| crystal | functional | remark | migration barrier of the pair of substitutional Ru and a vacancy on Rh sites (along [1-10]) [eV] | migration barrier of the pair of substitutional Ru and a vacancy on Rh sites (along [11-2]) [eV] |
|---|---|---|---|---|
| grain boundary diffusion of Ru along the Σ3(111)[1-10] symmetric tilt boundary of fcc Rh | RPBE | the same calculation in r2SCAN missed its lab check | 1.81 | 1.81 |